Simulation summary

* Cl solute at the Σ9(221)[1-10] STGB in bcc Mo, substituting for Mo 1.6 Å from the boundary plane, one solute atom per 0.89 nm²: r2SCAN (remark: this method missed its lab check; the solute relaxes over 1 Å off that site) impurity segregation energy with respect to the substitutional position in bulk Mo (negative = attractive) -2.17 eV